DFT (r2SCAN) gives the (11$\bar{1}$) face of Cu$_2$ZnSiSe$_3$S [Cm] (outermost layer Cu, subsurface Se and, on the other side, outermost layer Se, subsurface Si) a mean surface energy of 0.58 J/m² and a mean tensile surface stress averaged over directions of 0.5 N/m. r²SCAN with HSE06 band edges predicts that a terbium-for-strontium substitution ($\mathrm{Tb_{Sr}}$) in Sr$_3$SbBO$_3$ [P6$_3$/mmc] (2b lattice site, (x, y, z) = (0, 0, 0.25), growth limit where this defect forms most easily) (remark: further charges may be stable) has a formation energy with Fermi level at valence band top (charge +1) of -0.70 eV and a formation energy with Fermi level at valence band top (charge 0) of 1.70 eV. hybrid DFT (HSE06) gives a potassium-for-barium substitution ($\mathrm{K_{Ba}}$) in Ba$_2$CaAl$_2$As$_4$ [C2/m] a transition level above valence band (0/-1) of 0.04 eV and a transition level below conduction band (0/-1) of 0.80 eV. DFT (r2SCAN) gives the (100) face of C15 PuNi$_2$ (outermost layer half a layer of Ni, subsurface Pu) a surface energy of 1.69 J/m2. r²SCAN with HSE06 band edges gives a sulfur self-interstitial ($\mathrm{S_{i}}$) in alpha-terbium(III) sulfide (remark: further charges may be stable) a zero phonon line (electron capture at charge +1) of 0.71 eV, a relaxation energy (electron capture at charge +1) of 0.68 eV, a mean phonon energy (electron capture at charge +1) of 23 meV, a lower bound on the Huang Rhys factor (electron capture at charge +1) of 29.2 and a classical barrier to nonradiative capture (electron capture at charge +1) of 0.00 eV. hybrid DFT (HSE06) gives the (10$\bar{1}$1) face of RbYTe$_2$ [P6$_3$/mmc] (outermost layer half a layer of Y, subsurface Rb, from the bulk band edges) an electron affinity of 1.97 eV. r²SCAN+rVV10 with HSE06 band edges predicts that a manganese-for-lanthanum substitution ($\mathrm{Mn_{La}}$) in La$_4$N$_2$Se$_3$ [C2/c] (on the 8f position with (x, y, z) = (0.16, 0.42, 0.57)) (remark: further charges may be stable) has an emission width at 300 K (electron capture at charge 0) of 0.50 eV. DFT (r2SCAN) gives a random substitutional alloy of Cu$_{0.75}$Ag$_{2.25}$PS$_4$ [Pmn2$_1$] a mixing energy of 11.8 meV/atom, an interaction parameter of 0.167 eV per shared site, a density of 4.60 g/cm³ and a volume above Vegard's law of -0.3 %. r²SCAN+rVV10 predicts that the (100) face of SrSe$_2$F$_{10}$ [C2/c] (outermost layer F, subsurface F and Se) has an outer atoms move out from slab middle (F) of 0.12 Å. r²SCAN with HSE06 band edges predicts that an arsenic-for-germanium substitution ($\mathrm{As_{Ge}}$) in cristobalite-type germanium dioxide [P4$_1$2$_1$2] has a zero phonon line (hole capture at charge -1) of 3.61 eV, a relaxation energy (hole capture at charge -1) of 1.79 eV, a mean phonon energy (hole capture at charge -1) of 38 meV, a lower bound on the Huang Rhys factor (hole capture at charge -1) of 47.3, a classical barrier to nonradiative capture (hole capture at charge -1) of 0.46 eV and an emission peak if radiative (hole capture at charge -1) of 1.82 eV. hybrid DFT (HSE06) gives a dysprosium-for-calcium substitution ($\mathrm{Dy_{Ca}}$) in orthorhombic calcium zirconate [Pnma] (remark: further charges may be stable; 4f levels left out) a transition level above valence band (+1/0) of 5.66 eV and a transition level below conduction band (+1/0) of 0.00 eV. DFT (r2SCAN) predicts that the (001) face of NaPr$_2$IrO$_6$ [P2$_1$/c] (outermost layer 1.5 O (out of 2 O), subsurface NaIr, from the bulk band edges) (remark: 4f levels left out) has an ionization energy of 4.61 eV. DFT (r2SCAN) gives the (001) face of CePtAl$_2$ [Cmcm] (outermost layer Al, subsurface CePt) a tensile surface stress averaged over directions of 1.4 N/m. r²SCAN with HSE06 band edges gives K vacancy in K4SnO4 [P-1] (site 2i at 0.26 0.91 0.33) (remark: further charges may be stable) a zero phonon line (electron capture at charge 0) of 2.50 eV, a relaxation energy (electron capture at charge 0) of 1.14 eV, a mean phonon energy (electron capture at charge 0) of 43 meV, a lower bound on the Huang Rhys factor (electron capture at charge 0) of 26.3, a classical barrier to nonradiative capture (electron capture at charge 0) of 0.41 eV and an emission peak if radiative (electron capture at charge 0) of 1.36 eV. DFT (r2SCAN) gives the (101) face of ordered ZrTiGe$_{0.5}$Si$_{0.5}$ [P4mm] (outermost layer half a layer of Zr, subsurface Zr and Ti) a work function of 3.18 eV. r²SCAN with HSE06 band edges gives a germanium vacancy ($\mathrm{V_{Ge}}$) in Ga$_2$GeSe [I$\bar{4}$2d] (remark: further charges may be stable) an emission width at 300 K (hole capture at charge -1) of 0.31 eV.